formula  functional  direction-averaged hole mass mh (harmonic mean) [m_0]
3R-MoSSe  PBE+D3(BJ)  0.763